Computed values

epsilon-Ti2N (space group P42/mnm), -2% biaxial strain in the (110) plane by PBEsol => unit-cell parameter a 4.879 Å, c 2.943 Å, ρ 5.205 g/cm³, mean distance to the closest neighbouring atom 2.028 Å, minimum distance from Ti to its nearest neighbors 2.017 Å, distance from Ti to its farthest first-shell neighbor 2.073 Å [measured: unstrained Ti2N (P42/mnm): density = 4.913 g/cm³ (X-ray density); unstrained Ti2N (β, TiO2 type, P42/mnm): a = 4.946, c = 3.03 Å]
CsAcSSe (space group R3m) by r2SCAN => unit-cell parameter a 4.524 Å, c 25.18 Å, ρ 5.257 g/cm³, mean distance to the closest neighbouring atom 3.201 Å
Pb2Cd2SSe3 (space group Pm) by HSE06 => unit-cell parameter a 7.194 Å, unit-cell edge length b 4.157 Å, c 7.198 Å, ρ 7.426 g/cm³, mean distance to the closest neighbouring atom 2.855 Å, angle between the a and c axes of the conventional cell 109.4 °
ordered In0.75Ga0.25As0.5Sb0.5 (space group C2/m) by r2SCAN => unit-cell parameter a 13.81 Å, unit-cell edge length b 4.018 Å, c 7.236 Å, ρ 6.841 g/cm³, mean distance to the closest neighbouring atom 2.809 Å, angle between the a and c axes of the conventional cell 102.4 °